Computed values

compound	symmetry	system	functional	remark	result
TcNdB₂O₈	#2	no spin	r2SCAN+rVV10	-	shear modulus 19.7 GPa; Young's modulus 47.9 GPa
KSrCrF6	I-4	-	r2SCAN+U	the magnetic order is undecided	largest atomic moment 2.38 μB; magnetisation 0.27 T; lead of parallel spins over the best other order 0.0 meV per magnetic atom